Simulation summary

Task: estimate the r2SCAN result for O interstitial in amorphous InGaZnO4 (at a site where it rests at charge 0 as a peroxide ion, with O bonded to Ga at 1.91 Å, Ga at 2.08 Å, and O bonded to Zn at 2.00 Å, In at 2.17 Å) (remark: a learned potential made the glass; not checked against measurements, and a related check on crystals missed; a single hole may be bound too weakly; one site in one model; a lower form of another sort isn't counted).
Answer: E_CBM - E(0/-) 0.45 eV and E(0/-) - E_VBM 0.84 eV